A vacancy on the oxygen sublattice neighboring a vacancy on the titanium sublattice (VO–VTi) in tetragonal strontium titanium oxide [I4/mcm] (charge -1, spin 1/2, on the O site with 4 Sr and 2 Ti at a mean 2.49 Å, about C1 symmetry, nucleus: O with 2 Ti at 1.88 to 2.08 Å and 2 Sr at 2.74 to 2.75 Å, 2.32 Å from the atom with the most spin) was studied in r2SCAN on HSE06 geometries (remark: this charge is never the stable one; some of the distortion may be the host's own; in a test radical the isotropic part was over 25% off the all-electron value), where its ¹⁷O Fermi contact term equals -56.0 MHz and its anisotropic ¹⁷O hyperfine coupling constant b (A∥ = a + 2b) equals -42.2 MHz.

The band of the rock of NH2 bonded to Si (the lower in wavenumber of 2 such; 4 modes per cell) on amorphous Si3N4 with surface NH2 (4.3 nm⁻²) and NH (4.3 nm⁻²) (simulation cell of 1.2 nm²) was studied in r2SCAN+rVV10 (remark: one small patch, and a learned potential made the glass), where its band composition (share of the assigned motion) equals 75 %.